Simulation summary

Compound; Symmetry; System; Theory; Remark; Result
wurtzite GaN; P63mc; Ca on Ga's site next to Ge on Ga's site, charge +1, spin 1/2, about C1 symmetry, nucleus: Ga with 4 N at 1.92 to 1.96 Å, 1.96 Å from the atom with the most spin, the higher in isotropic coupling's size of 2 such; PBEsol on HSE06 geometries; -; "quadrupole coupling eQVzz/h of ⁶⁹Ga 13.0 MHz; net spin on the atom (in its Voronoi cell) -0.002 electrons"
β-gallium oxide; -; Ca_Ga-Be_Ga, charge -1, spin 1/2, on the Ga site with 4 O at a mean 1.84 Å and the Ga site with 6 O at a mean 2.00 Å, about C1 symmetry, nucleus: Ga with 6 O at 1.92 to 2.06 Å, 2.06 Å from the atom with the most spin; DD-PBE0 on HSE06 geometries; -; "quadrupole coupling eQVzz/h of ⁶⁹Ga 17.8 MHz; net spin on the atom (in its Voronoi cell) -0.005 electrons"
InGaZnO4; P2/m; Li on Zn's site next to Zn on Ga's site, Ga and Zn ordered in rows, charge +1, spin 3/2, about C1 symmetry, nucleus: Ga with 5 O at 1.87 to 2.14 Å, 1.91 Å from the atom with the most spin; PBEsol on HSE06 geometries; the sign means little, as η is near 1; quadrupole coupling eQVzz/h of ⁶⁹Ga -8.94 MHz
wurtzite AlN; P63mc; Ga on Al's site next to S on N's site, charge 0, spin 1/2, about Cs symmetry, nucleus: Ga with 3 N at 1.96 to 1.97 Å, 1 S at 2.36 Å and 1 Al at 2.63 Å, part of the defect and with the most spin; r²SCAN on HSE06 geometries; -; "quadrupole coupling eQVzz/h of ⁶⁹Ga 10.1 MHz; net spin on the atom (in its Voronoi cell) 0.288 electrons"
alpha-Al2O3; R-3c; Ga on Al's site next to Ga on Al's site, charge +1, spin 1/2, about C1 symmetry, nucleus: Ga with 6 O at 1.87 to 2.15 Å, part of the defect, 2.15 Å from the atom with the most spin; PBEsol on HSE06 geometries; -; "quadrupole coupling eQVzz/h of ⁶⁹Ga 16.2 MHz; net spin on the atom (in its Voronoi cell) -0.002 electrons"
rutile germanium dioxide; -; Ga_Ge-Al_Ge, charge 0, spin 1, about Cs symmetry, nucleus: Ga with 6 O at 1.87 to 2.06 Å, part of the defect, 2.06 Å from the atom with the most spin; DFT-HSE06; -; "quadrupole coupling eQVzz/h of ⁶⁹Ga 19.6 MHz; field-gradient asymmetry η 0.49; net spin on the atom (in its Voronoi cell) -0.011 electrons; net s spin on the atom (in its PAW sphere) -0.005 electrons; net p spin on the atom (in its PAW sphere) -0.010 electrons; net d spin on the atom (in its PAW sphere) -0.002 electrons"
4H-SiC; P63mc; Ga on Si's site next to Ga on Si's site, 4H polytype, charge -1, spin 1/2, on the hexagonal site of Si and the hexagonal site of Si, about Cs symmetry, nucleus: Ga with 4 C at 1.98 to 2.03 Å, part of the defect, 2.01 Å from the atom with the most spin, mean of 2 alike; DD-PBE0 on HSE06 geometries; -; "quadrupole coupling eQVzz/h of ⁶⁹Ga 25.5 MHz; net spin on the atom (in its Voronoi cell) 0.029 electrons"
HfZrO4 (HZO); Pc; N_O-Ga_Hf, polar orthorhombic phase, Hf and Zr in alternate (001) planes, charge -1, spin 1/2, on the O site with 2 Hf and 1 Zr at a mean 2.11 Å, about C1 symmetry, nucleus: Ga with 1 N at 1.95 Å and 5 O at 2.00 to 2.15 Å, part of the defect, 1.95 Å from the atom with the most spin; DD-PBE0 on HSE06 geometries; this charge is never the stable one; "quadrupole coupling eQVzz/h of ⁶⁹Ga -27.1 MHz; net spin on the atom (in its Voronoi cell) -0.005 electrons"